We ran MACE-MPA-0 (machine-learned potential) on orthorhombic Ti₃Ir₂CoIn₂Al (space group Amm2, No. 38) and found that its bulk modulus is 146 GPa.

We ran PBEsol on tetragonal Ba₄SnF₁₀ (space group I4/m, No. 87) and found that its bulk modulus is 66 GPa.

We ran PBEsol on tetragonal Nb₂Ir₉Rh (space group P4/mmm, No. 123) and found that its bulk modulus is 349 GPa.

When Y3Ru2Au (space group P4/mmm) is calculated with SevenNet-l3i5 (machine-learned potential), the bulk modulus is 106 GPa.

When orthorhombic Ba₂SnBi₂ (space group Cmc2₁, No. 36) is calculated with PBEsol, the bulk modulus is 27 GPa.

When monoclinic Sr₂Ag₂Ga (space group C2/c, No. 15) is calculated with PBEsol, the bulk modulus is 42 GPa.

When monoclinic Sc₂BiSbTe₆ (space group Pm, No. 6) is calculated with PET-OMat-S+D3(BJ) (machine-learned potential), the bulk modulus is 41 GPa.

We ran PET-OMat-S (machine-learned potential) on rhombohedral TaW₂Mo₂ (space group R3̄m, No. 166) and found that its bulk modulus is 257 GPa.

We ran PBEsol on monoclinic Cs₂BaSn₂S₄ (space group C2/m, No. 12) and found that its bulk modulus is 22 GPa.

We ran PBEsol on monoclinic SrZrPdTe₃ (space group P2₁/m, No. 11) and found that its bulk modulus is 51 GPa.

When tetragonal NbRh₃In₂ (space group P4/mmm, No. 123) is calculated with r²SCAN, the bulk modulus is 188 GPa.

When tetragonal IrAu₂Zn₅ (space group I4/mmm, No. 139) is calculated with MACE-MPA-0 (machine-learned potential), the bulk modulus is 130 GPa.

When Sr4Cu2Al3 (space group C2/m) is calculated with PET-OMat-S (machine-learned potential), the bulk modulus is 27 GPa.

When rhombohedral TaNb₂Ag₆ (space group R3̄m, No. 166) is calculated with PBEsol, the bulk modulus is 164 GPa.

We ran EAM (force field) on monoclinic Al₁₂Co₂Ni (space group C2/m, No. 12) (remark: doubtful: it relaxed to a cell whose proportions differ from the given one's by over 8%) and found that its bulk modulus is 99 GPa.

When rhombohedral Sc₂N (space group R3̄m, No. 166) is calculated with PBEsol, the bulk modulus is 103 GPa.

When rhombohedral MgB₂GeO₆ (space group R3̄, No. 148) is calculated with PBEsol, the bulk modulus is 158 GPa.

We ran PBEsol on monoclinic Cu₂CdSnSe₃Te (space group Cm, No. 8) and found that its bulk modulus is 59 GPa.

We ran PBEsol on tetragonal indium nitride (space group P4₂/mnm, No. 136) and found that its bulk modulus is 125 GPa. When InN (wurtzite, P63mc) is measured, the bulk modulus is 144 GPa (X-ray diffraction).

We ran PBEsol on rhombohedral RbTlI₂ (space group R3m, No. 160) and found that its bulk modulus is 14 GPa.

When orthorhombic CoPd₂Ni₅ (space group Immm, No. 71) is calculated with EAM (force field), the bulk modulus is 162 GPa.

We ran r²SCAN on ZrSe (space group Cmcm) and found that its bulk modulus is 124 GPa.

We ran MACE-MPA-0 (machine-learned potential) on tetragonal KFeAs (space group P4/nmm, No. 129) and found that its bulk modulus is 18 GPa.

When B1 lead selenide is calculated with r²SCAN, the bulk modulus is 52 GPa. Measurements on PbSe (Fm-3m) find a bulk modulus of 54.1 GPa (298 K).

When Hf2PdNiSi2 (space group R3m) is calculated with HISS, the bulk modulus is 167 GPa.

We ran optPBE-vdW on trigonal TiSn₄Se₁₀ (space group P3̄m1, No. 164) and found that its bulk modulus is 27 GPa.

We ran rVV10 on monoclinic Hf₃TaS₂Te₅Se (space group Pm, No. 6) and found that its bulk modulus is 31 GPa.

When IrPtCo6Si4 (space group Pm) is calculated with MACE-MPA-0 (machine-learned potential), the bulk modulus is 239 GPa.

We ran rVV10 on rhombohedral CdAt₂ (space group R3̄m, No. 166) and found that its bulk modulus is 21 GPa.

When rhombohedral Sc₄Pt₂CuZn (space group R3̄m, No. 166) is calculated with PBEsol, the bulk modulus is 122 GPa.

When monoclinic Zn₃SeTe₂ (space group Cc, No. 9) is calculated with PET-OMat-S (machine-learned potential), the bulk modulus is 47 GPa.

We ran PET-OMat-S+D3(BJ) (machine-learned potential) on Sr4Zn2As2BiSb (space group Cm) and found that its bulk modulus is 37 GPa.